Computed values

formula	symmetry	case	theory	remark	result
SnF4 bulk	I4/mmm	etch reaction SnF4(s) + H2(g) → SnHF3(g) + HF(g)	HSE06-D3(BJ)//r²SCAN+rVV10	only r2SCAN+rVV10 has a lab check's verdict	overall reaction energy per atom removed 1.68 eV
ordered Hf0.5Zr0.5O2	Pc, monoclinic	F–H complex (F_O–H_i), ordered alloy, lowest-energy configuration for each charge state	HSE	the pair may not be bound; not checked against measurements	relaxation volume (charge +2, Fermi level at the valence band top) 3.2 Å³; relaxation volume (charge +2, Fermi level at the conduction band bottom) 6.7 Å³; slope of the formation energy with tensile biaxial strain in the (001) plane (charge +2, Fermi level at the valence band top) -57 meV/%; slope of the formation energy with tensile strain under uniaxial stress along [100] (charge +2, Fermi level at the valence band top) -63 meV/%
CuI bulk	F-43m	etch reaction CuI(s) + CO(g) → CuI(CO)(g)	r²SCAN+rVV10	-	overall reaction energy per atom removed 0.58 eV
hydroxylated monoclinic HfO2(-111) with terminal and bridging OH coverages of 2.3 and 2.3 per nm², in which 4.6 OH per nm² have been replaced by Cl	-	1.31 nm² surface cell	r²SCAN+rVV10	from a provisional projection	mean ICOHP of the intact back bonds to O before the modification (surface Hf bonded to 1 Cl of the added atoms) -4.22 eV; mean ICOHP of the intact back bonds to O after the modification (surface Hf bonded to 1 Cl of the added atoms) -4.40 eV
the gas-phase dissociative electron attachment e⁻ + SiF(NMe2)3 → SiF(NMe2)2⁻ + NMe2	-	-	B2GP-PLYP-D3(BJ)//ωB97X-D3(BJ)	not checked against measurements	thermochemical threshold energy at 0 K 3.11 eV
sapphire (Al2O3)	-	N interstitial, charge +1, spin 1, about C1 symmetry, nucleus: O with 1 N at 1.26 Å and 2 Al at 1.86 to 2.16 Å, 1.26 Å from the atom with the most spin	r²SCAN on HSE06 geometries	a lower, rearranged state exists; the ground state is unsure	quadrupole coupling eQVzz/h of ¹⁷O -6.62 MHz; net spin on the atom (in its Voronoi cell) 0.542 electrons
the gas-phase reaction InH2(OiPr) → InH(OiPr) + H	-	-	PBE0-D3(BJ)	not checked against measurements	bond dissociation enthalpy at 298 K 275.7 kJ/mol; reaction entropy at 298 K and 1 bar 110 J/(mol K)
α-GeTe	-	Ta substitutional on Ge	HSE	spin-orbit coupling matters here, and is left out; less sure for a partly filled d or f shell; a charge may not be stable; this method missed its lab check	transition level above valence band (+3/+1) 0.13 eV; transition level below conduction band (+3/+1) 0.60 eV
acetic acid adsorbed on Si(100)-(2×1), with one H on each dimer atom	-	coverage 0.85 per nm², reacted: 1 of its O on 1 Si, 1 of its C on 1 Si, inserted into a surface bond, and in the surface 1 Si-Si bond opened	ωB97M-V//r²SCAN+rVV10	not checked against measurements; other products may be lower	reactive adsorption energy from the gas (negative if exothermic) -0.82 eV
O vacancy with two H inside, in amorphous InZnO (cation ratio In:Zn = 1:2)	-	Fermi level at the conduction band minimum (CBM), statistics over 7 possible electron trap sites	HISS	a learned potential made the glass; not checked against measurements	share of sites whose stable charge is +2 100 %
migration of the N atom deeper into Rh at its (111) surface	-	initial state: most stable surface site, final state: most stable subsurface site down to 2.15 Å, moving atom: the most weakly adsorbed of 6 N per cell (10.6 nm⁻²), others remain adsorbed	r²SCAN+rVV10 on rescaled rev-vdW-DF2 geometries	not checked against measurements; the slab may have a lower magnetic state; metastable, as a structure with two adatoms bonded lies lower; the saddle leads to a state with a displaced host atom	overall barrier (without zero-point energy) 1.06 eV
wurtzite ZnO	P63mc	Bi on Zn's site, in its lowest form at each charge	HSEsol	not checked against measurements	relaxation volume (charge +1, Fermi level at the valence band top) 14.3 Å³; relaxation volume (charge +1, Fermi level at the conduction band bottom) 16.7 Å³; slope of the formation energy with tensile biaxial strain in the (001) plane (charge +1, Fermi level at the valence band top) -159 meV/%; slope of the formation energy with tensile strain under uniaxial stress along [100] (charge +1, Fermi level at the valence band top) -44 meV/%
4H-SiC	P63mc	interstitial Ni, net spin 1 μB at charge +1 and 0 μB at charge 0	HSE	such values missed their lab check	relaxation energy (charge +1, from the geometry of charge 0) 0.38 eV; Huang Rhys factor (charge +1, from the geometry of charge 0) 8.1; effective phonon energy (charge +1, along the +1/0 configuration coordinate) 40 meV; relaxation energy (charge 0, from the geometry of charge +1) 0.44 eV; Huang Rhys factor (charge 0, from the geometry of charge +1) 8.4; effective phonon energy (charge 0, along the +1/0 configuration coordinate) 45 meV
Si2N2O/Si(001)	-	O atom (bonded to 2 Si at 1.63 to 1.65 Å with an angle of 110°; 3.6 Å into the amorphous Si2N2O from the interface) in a stack	HSE06 ΔSCF	atoms' shifts narrowly missed their lab check; one small model of the interface	core-level O 1s binding-energy shift (relative to the mean line inside the amorphous Si2N2O) -0.12 eV
clean tungsten (110) surface	-	reaction HfCp(NMe2)3 → C11H22HfN3* + H* (by C-H scission; HfCp(NMe2)3 = (cyclopentadienyl)tris(dimethylamido)hafnium) at a full inhibitor layer of ethanol (bound by EtOH → C2H5O* + ½ H2; 6.7 per nm²), less one molecule per cell,, 1.48 nm² supercell	r²SCAN+rVV10	the inhibitors move aside, over an unknown barrier; the reference layer relaxed to a lower form	reacting C-H distance at the transition state 1.76 Å; reacting H-W distance at the transition state 1.86 Å; reacting C-W distance at the transition state 2.78 Å
a-SiO2 slab with 4.1 surface OH per nm²	-	reaction [CHO2]* + MoO2Cl2 → Cl* + [CHO2]MoO2Cl at a full inhibitor layer of HCOOH (bound by HCOOH + OH* → CHO2* + H2O; 4.1 per nm²), less one molecule per cell,, cell footprint 1.45 nm², gas pressure set to 10 Pa	transition-state theory on optB88-vdW//r²SCAN+rVV10	not checked against measurements; one patch of a glass that a learned potential made; the slab has a lower form; with estimated vibrations	log10 of the rate constant of the reaction from the adsorbed state in s⁻¹ (400 °C) 0.4
Cl_O in amorphous In-Ga-Zn-O (In:Ga:Zn = 2:3:1)	-	in place of an O atom that was bonded to Ga at 1.84 and 1.85 Å and In at 2.16 Å, Fermi level at the bottom of the conduction band, with 1/2 Cl2 and 1/2 O2 as references	HSE	a learned potential made the glass; not checked against measurements; one site in one model; the ion has left its site, so it's more like an interstitial near a neutral vacancy	formation energy (charge -1) 3.00 eV
the reaction SiF4* → SiF3* + F* on Ni-terminated δ-Ni2Si(100) (axes b < a < c)	-	-	r²SCAN+rVV10//rev-vdW-DF2	not checked against measurements	reaction energy (each species adsorbed separately) -0.15 eV
C	Fd-3m, cubic	Be on a lattice site, total spin moment of 1 μB in the -1 charge state and 0 μB in the -2 charge state	DD-r²SCAN	-	transition level above valence band (-1/-2) 2.38 eV; transition level below conduction band (-1/-2) 3.21 eV
Zn substituting for Si at the (110) twin boundary in MnP-type NiSi	-	substituting for Si 3.3 Å from the boundary plane, one solute atom per 0.68 nm²	r²SCAN	not checked against measurements	segregation energy from a substitutional site in bulk NiSi (negative if bound) 0.02 eV
Si3Ge (P-4m2) with Al on 12.5% of the Ge sites (1.5×10²¹ cm⁻³)	-	ordered alloy, periodic array of neutral dopants, at the undoped r2SCAN lattice, no spin-orbit coupling	r²SCAN	not checked against measurements	shift on doping of the lowest level into which the conduction band edge splits 0.128 eV; spectral weight of the lowest level into which the conduction band edge splits 90 %; shift on doping of the second-lowest level into which the conduction band edge splits 0.436 eV; spectral weight of the second-lowest level into which the conduction band edge splits 7 %
intermediate in the gas-phase ligand metathesis MoF5 + BH3 → MoHF4 + BH2F	-	doublet, with both the old and the new bonds	ωB97X-V	-	Mo-B distance (additional bond between the two reactants) 2.54 Å; Mo-B Mayer bond order (additional bond between the two reactants) 0.24; total Hirshfeld charge on the first reactant's atoms 0.14 e; net spin population on the first reactant's atoms 0.98
β-Ga2O3	C2/m	N on O's site, on the O site with 3 Ga neighbours at a mean 1.87 Å, net spin 1 μB at charge +2 and 0 μB at charge +1, in a metastable form at charge +2	HSE	one charge would lose its carrier to a band; such energies were too low in their lab check	vertical emission energy if radiative (electron capture at charge +2) 2.92 eV
gas-phase reaction e + AsBr → As⁺ + Br + 2e	-	-	CCSD(T)//ωB97X-D3(BJ)	not checked against measurements; an atom's spin-orbit lowering may be too small	thermochemical threshold energy at 0 K 12.25 eV
Sc on the Al sublattice at the Σ5 (210)[001] symmetric tilt GB of Cu3Au-type Al3Sc	-	aluminum site, 1.9 Å from the GB plane, single antisite in a boundary cell of 1.12 nm²	r²SCAN	not checked against measurements	segregation energy from a substitutional site in bulk Al3Sc (negative if bound) -0.46 eV
amorphous In-Ga-Zn oxide (In:Ga:Zn = 1:1:4)	-	O atom (bonded to 2 In and 2 Zn at 1.95 to 2.31 Å), defect-free, quenched sample 1	r²SCAN	such values missed their lab check; a learned potential made the glass	quadrupole coupling C_Q of ¹⁷O 2.61 MHz; field-gradient asymmetry η 0.89
gas-phase dissociation Hacac⁻ → CH3C(OH)CHCO + CH3⁻	-	parent molecule: acetylacetone (enol)	ωB97M-V//ωB97X-D3(BJ)	not checked against measurements; more diffuse functions might bind the anion more; the ion is at best metastable; a dipole-bound anion wouldn't show in this basis	dissociation energy at 0 K 3.56 eV
zinc blende Ge0.5Si0.5	F-43m, cubic	In substitutional on Ge	DD-RSH-CAM	may be too deep; this method missed its lab check	transition level above valence band (0/-1) 0.24 eV; transition level below conduction band (0/-1) 0.77 eV
CN* → C* + N* on Mo(110)	-	-	RPBE//rev-vdW-DF2	not checked against measurements	reaction energy (each species adsorbed separately) -0.43 eV
AlF3 bulk	R-3c	etch reaction AlF3(s) + PMe3(g) → AlF3(PMe3)(g)	r²SCAN+rVV10	-	overall reaction energy per atom removed 1.75 eV
β-Si3N4(0001) with mixed OH/NH termination (6.0 and 6.0 groups per nm², respectively)	-	reaction O-H* + Ru(EtCp)(dmpd) → O-Ru(EtCp)* + Hdmpd (Ru(EtCp)(dmpd) = (2,4-dimethylpentadienyl)(ethylcyclopentadienyl)ruthenium), 1.50 nm² supercell	ωB97M-V//r²SCAN+rVV10	not checked against measurements; the slab has a lower form	reaction energy (from the separated reactants to the adsorbed products) -0.41 eV; reaction energy (from the separated reactants to the separated products) 1.17 eV; desorption energy of the gaseous product 1.58 eV
polar orthorhombic (Pca21) HfO2 with Ca on 6.25% of the cation sites and Mo on 6.25% of the cation sites	-	zero stress, single Hf28Ca2Mo2O64 SQS, single domain, axis 1 ∥ long axis, axis 3 ∥ P (fluorite reference)	r²SCAN+rVV10	not checked against measurements	piezoelectric constant d33 -2.3 pm/V; piezoelectric constant d31 -4.8 pm/V; piezoelectric constant d32 -2.0 pm/V; piezoelectric constant d15 -3.2 pm/V; piezoelectric constant d24 8.0 pm/V; piezoelectric constant d33,f of a clamped film (along c) -4.25 pm/V